| compound | space group | case | functional | remark | ΔE_f [eV atom⁻¹] |
|---|---|---|---|---|---|
| PbSnMnZr6 | P-6 | - | r2SCAN+rVV10 | - | -0.31 |
| HfCo6Ga5 | Cmmm | - | hybrid DFT (HSE06) | doubtful: it includes the strain energy of another functional's geometry | -0.23 |
| Nb4ScLu3Si4 | I4mm | - | DFT-PBEsol | - | -0.67 |
| TlAgSnFCl5 | Imm2 | - | DFT (LDA) | doubtful: it includes the strain energy of another functional's geometry | -1.13 |
| Bi3Fe2SbF16 | Cm | - | hybrid DFT (HSE06) | - | -2.46 |
| Ga2Ca2Sr | P4/mbm | - | DFT (r2SCAN) | doubtful: it includes the strain energy of another functional's geometry | -0.37 |
| HgAg4Ge2S7 | Cc | - | r2SCAN+SOC | - | -0.32 |
| RhAgTe4 | P2/m | - | r2SCAN+SOC | doubtful: it includes the strain energy of another functional's geometry | -0.24 |
| W3Ta2S8Se2 | Cm | isolated sheet, 1L | BEEF-vdW | doubtful: it includes the strain energy of another functional's geometry | -0.82 |
| MgBeZn2Te4 | P3m1 | - | MACE-MPA-0 (machine-learned potential) | - | -0.52 |
| Ge4Sn4SeS3Te4 | Pm | - | PET-OMAD-S (machine-learned potential) | - | -0.27 |
| TiCsTe2 | C2/c | - | DFT (LDA) | doubtful: it includes the strain energy of another functional's geometry | -0.80 |
| Ge2Si5C | Cm | - | SOGGA | doubtful: it includes the strain energy of another functional's geometry | 0.28 |
| Zn2Cd3S2Te3 | Imm2 | - | DFT (r2SCAN) | - | -0.65 |
| TiTeSe2 | Pm | - | r2SCAN+D3(BJ) | - | -0.83 |
| Mo5W4 | I4/mmm | - | PET-MAD-S 1.6 (machine-learned potential) | - | -0.01 |